First-principles data

r²SCAN+U+rVV10 gives TlCaFeCl₅ in C2/c a hole mass (along b) of 8.6 m_e and a hole mass (along a) of 9.5 m_e.
r²SCAN+rVV10 predicts that Li₂SrOsCl₈ in P-1 has a hole mass (at 20° from [1−10]) of 9.8 m_e and a hole mass (at 19° from [110]) of 19 m_e.
r²SCAN+rVV10 gives Fr₃Sn₂Br₇ in I4/mmm a hole mass (in the ab plane) of 0.10 m_e.
r²SCAN+rVV10 gives FrRb₂H₃ in P-3m1 a hole mass (in the ab plane) of 1.2 m_e and a hole mass (along c) of 0.51 m_e.
r2SCAN predicts that Na3LiAg4F8 in C2/m has a hole mass (at 3° from c) of 5.8 m_e, a hole mass (along b) of 12 m_e and a hole mass (at 3° from the normal to the bc plane) of 44 m_e.
r²SCAN+rVV10 gives C₂₂H₁₄N₄O₄ in P-1 a hole mass (at 4° from a) of 1.4 m_e and a hole mass (at 12° from the normal to the ac plane) of 12 m_e.
r2SCAN predicts that cadmium monouranate (CdUO₄) in R-3m has a hole mass (in the ab plane) of 1.4 m_e and a hole mass (along c) of 2.3 m_e.
r²SCAN+rVV10 gives C₆H₄CaN₂O₅ in P2₁/c a hole mass (along b) of 4.0 m_e, a hole mass (at 8° from [101]) of 8.7 m_e and a hole mass (at 17° from [10−1]) of 17 m_e.